Computed values

a mean-field microkinetic model on r²SCAN+rVV10//rev-vdW-DF2 (worse than guessing on published processes) gives thermal ALD of Ir on Ir(100) using sequential pulses of Ir(C₂H₄)₂(acac), O₂ and H₂ (doses: 10 Pa for 2 s then 100 Pa for 10 s then 100 Pa for 10 s, with 5 s purges, acac: acetylacetonate) (remark: this model missed its lab check; the precursor already loosens a ligand as it lands; the model has no sink for the precursor's carbon, so any that stays limits growth) a lower limit of the ALD temperature window (scanned from 50 to 400 °C) of 100 °C.

r²SCAN on r²SCAN+rVV10 geometries gives a Cl atom (bonded to 3 Cu of the surface) of the adsorbed product of the step AlCl3 → AlCl2* + Cl* on clean Cu(111) (coverage 1.14 per nm²) (remark: the product may have lower forms) a Bader atomic charge q(Cl) in the electronic ground state of -0.53 e, an atoms-in-molecules (AIM) charge on Cl with the core vacancy present and its charge counted of -0.02 e and a Bader electron gain ΔN of the adsorbate in response to core ionization (overestimates the transferred charge) of 0.54.